Simulation summary

## BaPdH6 (R-3m)
PBEsol+SOC results
θ$_D$ from the mean sound velocity: 301.8 K

## TeF6 (Im-3m), at 8 GPa
HSE06+D3 results
theoretical minimum vertical band gap: 7.453 eV

## YNi4Ga (Cmmm)
r2SCAN+rVV10 results
density of states within about 0.2 eV of the Fermi energy: 0.534 states/eV per atom

## La₂RuCuC (P4/mmm, No. 123)
hybrid DFT (HSE06) results
lowest Γ-point phonon frequency excluding acoustic modes (imaginary reported as negative): 26.97 1/cm

## RbK3Na2P2 (P3m1)
LC-ωPBE results
remark: without LO-TO splitting
highest optical phonon frequency at Γ: 207 1/cm

## Al4SiGe3P4 (Cm), +1% biaxial strain in the (001) plane
DFT-PBEsol results
V/N: 21 Å^3/atom

## V2Al (Cmcm)
PET-OMat-S (machine-learned potential) results
remark: without LO-TO splitting
highest optical phonon frequency at Γ: 377 1/cm

## SbScF$_6$ (R$\bar{3}$)
WC results
theoretical bandgap energy: 4.2 eV

## ScInPbBr6 (P312)
OFR2 results
V/N: 35 Å^3/atom

## InGa3NP2As (Pmm2)
DFT (r2SCAN) results
V/N: 19 Å^3/atom

## Cd$_3$SbBr$_3$ (Pm)
PBEsol+D3(BJ) results
electron effective mass: 0.14 m_e

## ordered BaZn$_{0.5}$Cd$_{1.5}$O$_3$ (C2)
DFT (LDA) results
remark: doubtful: it includes the strain energy of another functional's geometry
E$_f$: -1.8 eV/atom